formula, symmetry, system, method, result
tetragonal RhBaSiH, "P4/nmm, #129", -, r2SCAN meta-GGA, net moment 0.00 μB per atom
Co3Ru, P-6m2, (10-11) surface, r2SCAN meta-GGA, surface energy 2.41 J/m²
AlTi₂C MAX phase, "P6₃/mmc, #194", -, r2SCAN meta-GGA, energy of formation -0.79 eV per atom
CaPt5, P6/mmm, -, r2SCAN meta-GGA, bulk modulus 186 GPa
orthorhombic ordered In₀.₅Al₁.₅O₃, "Pna2₁, #33", -, HSE06 hybrid DFT, calculated least direct gap 5.18 eV
rhombohedral W₆VO₁₂, "R-3, #148", -, r2SCAN meta-GGA, bulk modulus 124 GPa
Ni2Be3Si, P-3m1, -, r2SCAN meta-GGA, energy of formation -0.34 eV per atom
orthorhombic Be₅CO₅ (110) surface, "Pmn2₁, #31", -, r2SCAN meta-GGA, surface energy 2.13 J/m²
orthorhombic Ni₂Sm₂Sr₂TlO₉, "Fmm2, #42", -, "r²SCAN+DMFT at 600 K, paramagnetic, with an assumed rate for phonons", resistivity at 600 K by DMFT 1316 μΩ cm; Seebeck coefficient at 600 K by DMFT -5 μV/K
monoclinic Sn₃TiGe₄O₁₆, "P2, #3", -, "r²SCAN with the gap of HSE06, with independent particles", highest principal long-wave refractive index 2.05; energy of the single oscillator that stands for its dispersion 9.2 eV
hexagonal WP, "P-6m2, #187", -, r2SCAN meta-GGA, net moment 0.00 μB per atom
tetragonal Th₂PbO₂, "I4/mmm, #139", -, "r²SCAN, with independent particles", film's extinction coefficient k at 365 nm 2.17; film's refractive index n at 365 nm 2.53